LiCoF4 (P21/c), (010) surface, ending in F over F and LiCo, from the bulk band edges | r2SCAN+U | conduction band minimum below the vacuum level 7.08 eV